First-principles data

compound, space group, system, method, remark, result
monoclinic SnHfSe₄, P2₁/m, -, HSE06+D3, -, theoretical minimum direct band gap 1.720 eV
In3Ga2P4As, Cm, "Sn substituting for Ga (site 2 of 2), 1 in 6", HSE06, doubtful: it includes the strain energy of another functional's geometry, substitution energy E_sub 1.9 eV
orthorhombic Ta₂SiGe, Pmm2, "neutral vacant silicon site (Va_Si), 32-atom supercell, referenced to the pure elements", r2SCAN, -, defect formation enthalpy ΔHf 2.3 eV
trigonal VNbCSn, P3̄m1, "neutral hydrogen at an interstitial site (Hᵢ), 32-atom supercell", r2SCAN+SOC, -, "near-Fermi-level density of states (DOS, window half-width ≈ 0.4 eV) 0.572 states/eV per atom"
hexagonal Pb₃Zr₅As, P6₃/mcm, "neutral vacant lead site (Va_Pb), 36-atom supercell, referenced to the pure elements", r2SCAN, -, defect formation enthalpy ΔHf 3.5 eV
tetragonal AlGa₄Ni, I4/mcm, "indium at the gallium position (In_Ga), 1-in-16 replacement", TM, doubtful: it includes the strain energy of another functional's geometry, substitution energy E_sub 0.5 eV
Mg2ZnO3, -, "(001) film, about 13 Å thick ({100} on the underlying cubic axes), with Cd for the outermost Zn", HSE06, -, E_vac − E_VBM 3.6 eV
tetragonal AlZn₂Cu, I4/mmm, -, HSE06, -, "near-Fermi-level density of states (DOS, window half-width ≈ 0.2 eV) 0.258 states/eV per atom; Fermi-surface average of vF 12.94 10⁵ m/s"